r2SCAN+rVV10 predicts that orthorhombic PbSnTe3 [Pnma, #62] has a formation energy of -0.27 eV/atom. r2SCAN predicts that tetragonal LaReOsSi2 [I-4m2, #119] has a formation energy of -0.59 eV/atom. r2SCAN+rVV10 predicts that orthorhombic CsBiO2 [Pbcm, #57] has a formation energy of -1.46 eV/atom. r2SCAN+rVV10 gives hexagonal KNb8P4Se8 [P-6m2, #187] a formation energy of -1.10 eV/atom. r2SCAN gives rhombohedral Y7Zr8N16 [R-3m, #166] a formation energy of -1.91 eV/atom. LDA gives rhombohedral Zr2W3Re [R-3m, #166] a formation energy of -0.20 eV/atom. r2SCAN predicts that L12 TaIr3 has a formation energy of -0.76 eV/atom. r2SCAN+rVV10 predicts that hexagonal Y3AgSiSe7 [P63, #173] has a formation energy of -1.52 eV/atom. r2SCAN predicts that tetragonal MgBeSn2P4 [I-4, #82] has a formation energy of -0.33 eV/atom. HSE06 gives rhombohedral LuY3O6 [R-3, #148] a formation energy of -3.69 eV/atom. r2SCAN predicts that MoPO4 [Cmcm] has a formation energy of -2.14 eV/atom. HSEsol gives Mg27Cd8SnTe36 [P-4m2] a formation energy of -0.87 eV/atom. r2SCAN+rVV10 predicts that α-SnS has a formation energy of -0.52 eV/atom. When it is measured, the formation enthalpy is -100 kJ/mol (298 K). r2SCAN gives cubic Pb4Ir4O13 [F-43m, #216] a formation energy of -1.12 eV/atom. HSE06+D3 gives rhombohedral CsAl3Sb2Te2 [R3m, #160] a formation energy of -0.32 eV/atom. r2SCAN predicts that orthorhombic Sr5Sn2P6 [Pbam, #55] has a formation energy of -1.02 eV/atom. r2SCAN predicts that KNa13Ra7Ba14Hg7As14S14 [P3] has a formation energy of -1.36 eV/atom. r2SCAN gives monoclinic ScHf4Ir2Cu3Sn2Ge3 [C2, #5] a formation energy of -0.61 eV/atom. r2SCAN gives SiC [P63/mmc] a formation energy of -0.15 eV/atom. As measured, SiC (phase not stated) has a formation enthalpy of -65.3 kJ/mol, or -0.338 eV/atom (298 K, marked uncertain). r2SCAN predicts that Cu18Au6TlTe [Pmmm] has a formation energy of -0.03 eV/atom. r2SCAN+rVV10 predicts that Ra3SiO [Pnma] has a formation energy of -1.25 eV/atom. r2SCAN+rVV10 gives rhombohedral Ca3Pb4S7 [R3, #146] a formation energy of -1.44 eV/atom. r2SCAN+rVV10 gives monoclinic MoZn4In8Sn3Sb15Te [Cm, #8] a formation energy of -0.08 eV/atom. r2SCAN+rVV10 predicts that orthorhombic MgBeTe2 [Pca21, #29] has a formation energy of -0.71 eV/atom. r2SCAN+rVV10 gives beta-BaZn2As2 a formation energy of -0.82 eV/atom. r2SCAN+rVV10 predicts that orthorhombic RbKAgSeCl [Cmc21, #36] has a formation energy of -1.35 eV/atom. r2SCAN+rVV10 predicts that monoclinic CaHg3Cd3O6(OH)Cl [C2/m, #12] has a formation energy of -1.22 eV/atom. r2SCAN gives cubic Sc6Cu23 [Fm-3m, #225] a formation energy of -0.18 eV/atom. r2SCAN+rVV10 predicts that hexagonal Sr2Ir3Ge3 [P63/mcm, #193] has a formation energy of -0.38 eV/atom. r2SCAN predicts that monoclinic Rb2GeBr4 [P21/m, #11] has a formation energy of -1.40 eV/atom. r2SCANh predicts that triclinic La8Ti7IrNb7WO48 [P1, #1] has a formation energy of -3.29 eV/atom. r2SCAN predicts that tetragonal Sr2AgSF3 [P4/nmm, #129] has a formation energy of -3.11 eV/atom.